DFT results

rev-vdW-DF2 predicts that Hf2Zr2Co4ZnCd [C2] (remark: doubtful: it includes the strain energy of another functional's geometry) has an excess enthalpy over a mechanical mixture of Imm2 HfZrCo₂Zn and Imm2 HfZrCo₂Cd of 1.005 meV atom⁻¹.